We ran HSE06 on CsKTl2Se4 (I4) and found that its energy per atom referenced to the I422-ordered phase with 100% unlike pairs is -1.800 meV atom⁻¹.